{"compound": "c-boron nitride", "system": "Mn replacing B (Mn_B), charge +1, spin 1/2, about D2d symmetry, nucleus: B with 4 N at 1.56 to 1.57 Å, 3.62 Å from the atom with the most spin, mean of 4 alike", "method": "r2SCAN on HSE06 geometries", "quadrupole coupling eQVzz/h of ¹¹B [MHz]": -0.11, "net spin on the atom (in its Voronoi cell) [electrons]": 0.000}